Crystal & Space group & Case & Functional & Remark & ΔE$_f$ [eV] \\
\hline
Zr2TiMoC4 & C2/m & neutral Ti vacancy, 32-atom cell, from the pure elements & r²SCAN+SOC & doubtful: it includes the strain energy of another functional's geometry & 6.87 \\
ordered NbWS$_{3.5}$Te$_{0.5}$ & P3m1 & neutral oxygen interstitial defect ($\mathrm{O_{i}}$), 36-atom supercell, referenced to the pure elements & rVV10 & doubtful: the cells may differ in a second way, such as a distortion that only some of them made, so their differences needn't come from the stated change & -2.76 \\
RbIn$_4$ & I4/mmm & neutral indium-on-rubidium antisite ($\mathrm{In_{Rb}}$), 25-atom cell, In-rich growth conditions & DFT (r2SCAN) & - & 0.32 \\
Si$_3$CGe$_2$ & Cm & neutral silicon vacancy ($\mathrm{V_{Si}}$) (site 2 of 3), 36-atom supercell, referenced to the pure elements & hybrid DFT (HSE06) & doubtful: it includes the strain energy of another functional's geometry & 3.30 \\
AuGaTe$_2$ & I$\bar{4}$2d & neutral oxygen interstitial defect ($\mathrm{O_{i}}$), 32-atom supercell, referenced to the pure elements & DFT (r2SCAN) & - & -0.97 \\
CdZn$_6$O$_7$ & Imm2 & neutral oxygen vacancy ($\mathrm{V_{O}}$) (site 4 of 4), 28-atom supercell, referenced to the pure elements & DFT (r2SCAN) & - & 2.98 \\
CuCdAlS$_3$ & Cm & neutral aluminum-on-copper antisite ($\mathrm{Al_{Cu}}$), 36-atom supercell, referenced to the pure elements & hybrid DFT (HSE06) & doubtful: it includes the strain energy of another functional's geometry & 2.82 \\
La$_8$AsTe$_4$S$_3$ & R$\bar{3}$m & neutral arsenic-on-sulfur antisite ($\mathrm{As_{S}}$), 32-atom supercell, referenced to the pure elements & DFT (PBEsol) & - & 1.20 \\
CuAlTiS$_4$ & Imma & neutral titanium-on-aluminum antisite ($\mathrm{Ti_{Al}}$), 28-atom supercell, referenced to the pure elements & DFT (PBEsol) & - & -1.18 \\
D019 Mg$_3$Y & P6$_3$/mmc & neutral hydrogen interstitial defect ($\mathrm{H_{i}}$), 24-atom cell, Y-rich growth conditions & DFT (LDA) & doubtful: it includes the strain energy of another functional's geometry & -0.79 \\
NbWRuCo$_5$ & Pmm2 & neutral tungsten-on-niobium antisite ($\mathrm{W_{Nb}}$), 32-atom supercell, referenced to the pure elements & r²SCAN+SOC & doubtful: it includes the strain energy of another functional's geometry & 0.63 \\
LuB$_2$C & Pbam & neutral carbon-on-boron antisite ($\mathrm{C_{B}}$) (next to 2 B and 1 C), 32-atom supercell, referenced to the pure elements & DFT (r2SCAN) & - & 1.31 \\
TaRhNi$_4$ & F$\bar{4}$3m & neutral tantalum vacancy ($\mathrm{V_{Ta}}$), 24-atom supercell, referenced to the pure elements & DFT (r2SCAN) & - & 5.05 \\
FeCo3B4 & Pm & neutral Fe vacancy, 32-atom cell, from the pure elements & DFT (PBEsol) & - & 1.77 \\
ordered W$_{0.25}$Mo$_{0.75}$S$_{0.75}$Te$_{1.25}$ & Pm & neutral sulfur-on-tellurium antisite ($\mathrm{S_{Te}}$) (site 2 of 5), 24-atom supercell, referenced to the pure elements & PET-MAD-S 1.6 (machine-learned potential) & doubtful: it includes the strain energy of another functional's geometry & -0.95 \\
ordered In$_{0.125}$Ga$_{0.375}$Al$_{0.5}$As & Pm & neutral arsenic vacancy ($\mathrm{V_{As}}$) (site 6 of 8), 64-atom supercell, referenced to the pure elements & DFT (LDA) & doubtful: it includes the strain energy of another functional's geometry & 4.25 \\
ordered ZrPdCuGa$_{0.5}$Al$_{0.5}$ & P$\bar{4}$m2 & neutral aluminum-on-gallium antisite ($\mathrm{Al_{Ga}}$), 32-atom supercell, referenced to the pure elements & PET-OMat-S (machine-learned potential) & - & -0.31 \\
La$_2$Pt$_4$AlSi$_3$ & C222 & neutral silicon self-interstitial ($\mathrm{Si_{i}}$), 30-atom supercell, referenced to the pure elements & DFT (r2SCAN) & - & 1.78 \\
LaPt4Ge12 & Im-3 & neutral Pt interstitial, 34-atom cell, from the pure elements & rev-vdW-DF2 & doubtful: it includes the strain energy of another functional's geometry & 0.92 \\
K$_3$AuSe$_2$ & R$\bar{3}$c & neutral selenium-on-gold antisite ($\mathrm{Se_{Au}}$), 24-atom supercell, referenced to the pure elements & DFT (r2SCAN) & - & 0.96 \\
BaSn$_2$O$_3$ & Pca2$_1$ & neutral oxygen vacancy ($\mathrm{V_{O}}$) (site 2 of 3), 24-atom supercell, referenced to the pure elements & DFT (PBEsol) & - & 3.90 \\
ordered In$_{0.25}$Ga$_{0.25}$Al$_{0.5}$P & R3m & neutral gallium vacancy ($\mathrm{V_{Ga}}$), 32-atom supercell, referenced to the pure elements & DFT (r2SCAN) & - & 4.58 \\
Ta5Ti3C8 & C2/m & neutral C vacancy (site 3 of 3), 32-atom cell, from the pure elements & MACE-MPA-0 (machine-learned potential) & - & 0.71 \\
GeSiC & Cm & neutral silicon vacancy ($\mathrm{V_{Si}}$) (next to 2 C), 36-atom supercell, referenced to the pure elements & BEEF-vdW & doubtful: it includes the strain energy of another functional's geometry & 1.92 \\